First-principles data

Calculations on cubic PbCuTiH<sub>6</sub> (lead copper titanium hydride) [No. 216] with PET-OMat-S (machine-learned potential) yield a speed of sound (longitudinal, polycrystalline) of 4.098 km s⁻¹, a transverse elastic wave velocity in the polycrystal of 2.035 km s⁻¹ and an elastic Debye temperature θ<sub>D</sub> of 305.2 K.
Calculations on orthorhombic intermetallic Ba<sub>2</sub>RhPdSn<sub>4</sub> [No. 38] (under 6 GPa pressure) with WC yield an electronic DOS in a window of about ±0.2 eV centered on the Fermi energy of 0.427 states/eV per atom.
Calculations on Zr8Pt4Zn3Hg [Immm] with MACE-MPA-0 (machine-learned potential) yield a minimum optical phonon frequency ω<sub>min</sub> at the Γ point (imaginary modes negative) of -32.86 1/cm.
Calculations on Pb2HgS2Cl2 [C2/m] (+3% biaxial strain in the (001) plane) with HSE06 yield an a-axis lattice constant of 14.68 Å, a b-axis length of 4.404 Å, a unit-cell edge length c of 9.309 Å, a density ρ of 5.229 g/cm³, an average nearest-neighbour interatomic distance of 2.626 Å and a distance from chlorine to the closest atom in its first coordination shell of 2.939 Å.
With GGA-PBEsol, we obtain for tetragonal intermetallic Cr<sub>2</sub>Al [No. 140] an electronic DOS in a window of about ±0.2 eV centered on the Fermi energy of 1.123 states/eV per atom.
With r²SCAN, we obtain for monoclinic intermetallic Co<sub>3</sub>RuAg<sub>6</sub>Cu<sub>6</sub> [No. 6] (+1% [100] uniaxial strain) an electronic DOS in a window of about ±0.4 eV centered on the Fermi energy of 0.484 states/eV per atom, a spin polarisation near the Fermi level of -29.82 %, a maximum spin magnetic moment on a single atom of 2.059 Bohr magnetons, an E<sub>strained</sub> − E<sub>unstrained</sub> of 0.483 meV/atom and a σ (uniaxial, tension positive) of 1.318 GPa.
Calculations on Mo [Im-3m] (-1.5% biaxial strain in the (111) plane) with GGA-PBEsol yield an electronic DOS in a window of about ±0.2 eV centered on the Fermi energy of 0.611 states/eV per atom, a mean Fermi velocity ⟨v<sub>F</sub>⟩ of 8.142 10⁵ m/s, an E<sub>strained</sub> − E<sub>unstrained</sub> of 9.686 meV/atom and a mean in-plane stress (negative in compression) of -6.233 GPa.
With GGA-PBEsol, we obtain for Ba2Fe2O5 [P4/mmm] (spins up-down-up-down) (remark: doubtful) a total energy with respect to the ferromagnetically initialised state of -30.25 meV per Fe atom.
With GGA-PBEsol, we obtain for tetragonal intermetallic Ir<sub>3</sub>Co [No. 139] (+2% [001] uniaxial strain) an electronic DOS in a window of about ±0.2 eV centered on the Fermi energy of 1.210 states/eV per atom, a mean Fermi velocity ⟨v<sub>F</sub>⟩ of 4.297 10⁵ m/s, a spin polarisation near the Fermi level of -0.06 %, a maximum spin magnetic moment on a single atom of 0.997 Bohr magnetons, a local orbital moment on the most magnetic species of 0.007 Bohr magnetons and an E<sub>strained</sub> − E<sub>unstrained</sub> of 6.723 meV/atom.
With r²SCAN, we obtain for monoclinic KRbCd<sub>2</sub>Sb<sub>2</sub>Cl<sub>12</sub> [No. 5] (constrained to the KRbCd<sub>2</sub>Ir<sub>2</sub>Cl<sub>12</sub> lattice) an average nearest-neighbour interatomic distance of 2.639 Å and an average of the 6 shortest interatomic distances from the Sb site of 2.647 Å.
Calculations on rhombohedral Pb<sub>3</sub>SnZnTe<sub>5</sub> (lead tin zinc telluride) [No. 160] with GGA-PBEsol yield a formation energy from the elements of -0.29 eV atom⁻¹.
With GGA-PBEsol, we obtain for monoclinic Fe<sub>3</sub>Se<sub>4</sub> (iron selenide) [No. 12] (-3% [100] uniaxial strain) (remark: doubtful) a spin polarisation near the Fermi level of 2.38 %.
With GGA-PBEsol, we obtain for Ta2NbW2Al4 [C2/m] an electronic DOS in a window of about ±0.2 eV centered on the Fermi energy of 0.485 states/eV per atom.
With HSE06, we obtain for monoclinic SrCa<sub>3</sub>Zn<sub>2</sub>N<sub>2</sub>As<sub>2</sub> [No. 6] a density ρ of 4.161 g/cm³, an average nearest-neighbour interatomic distance of 2.230 Å, an a-axis lattice constant of 6.782 Å, a b-axis length of 3.898 Å, a unit-cell edge length c of 8.177 Å and a β (conventional cell) of 107.6 degrees.
With GGA-PBEsol, we obtain for AgAu2Sb [P4/mmm] (on the lattice of InAu2Sb) (remark: doubtful) an electronic DOS in a window of about ±0.2 eV centered on the Fermi energy of 0.366 states/eV per atom and a mean Fermi velocity ⟨v<sub>F</sub>⟩ of 10.26 10⁵ m/s.
Calculations on monoclinic GeH<sub>2</sub>F<sub>2</sub> [No. 12] with MS2 yield an electron effective mass of 0.94 m_e.
With r²SCAN+D3(BJ), we obtain for triclinic C<sub>30</sub>H<sub>36</sub>Br<sub>2</sub>N<sub>2</sub>S<sub>4</sub> [No. 2] an electron effective mass of 1.78 m_e.
Calculations on cubic intermetallic PtCo<sub>3</sub>Al<sub>4</sub> [No. 229] with MACE-MPA-0 (machine-learned potential) yield a formation energy from the elements of -0.67 eV atom⁻¹.
With HSE06, we obtain for rhombohedral BiGa<sub>2</sub>FeO<sub>6</sub> (bismuth gallium iron oxide) [No. 146] (constrained to the BiIn<sub>2</sub>FeO<sub>6</sub> lattice) a net spin moment of 0.50 μ_B/atom.
With GGA-PBEsol, we obtain for monoclinic Lu<sub>2</sub>ScAlO<sub>6</sub> (lutetium scandium aluminum oxide) [No. 12] (+3% [010] uniaxial strain) a directional harmonic mean hole mass ⟨1/m<sub>h</sub>*⟩⁻¹ of 1.323 m_e, an E<sub>strained</sub> − E<sub>unstrained</sub> of 7.635 meV/atom and a σ (uniaxial, tension positive) of 7.393 GPa.
With MS-PBEl, we obtain for VSe2 [P-3m1] (spins alternating (0001) planes) a theoretical bandgap energy of 0.00 eV.
Calculations on Nb2O5 [C2/m] (+4.5% shear strain between [001] and [010]) with HSE06+BSE yield an electron–hole binding energy of the lowest direct excitonic state of 0.658 eV, an E<sub>X</sub> (lowest bright state) of 3.572 eV and a n<sub>BSE</sub>(589 nm) of 2.210. When unstrained Nb2O5 (B, C2/c) is measured, the refractive index is 2.64 (at 632.8 nm).
With GGA-PBEsol, we obtain for triclinic Li<sub>4</sub>SiGeS<sub>6</sub> [No. 1] a theoretical E<sub>g</sub> (direct) of 2.703 eV.
Calculations on Hg5PbS3Se3 [P3m1] with PET-OMat-S (machine-learned potential) (remark: without LO-TO splitting) yield a highest phonon wavenumber at q = 0 (without LO–TO splitting) of 224 1/cm.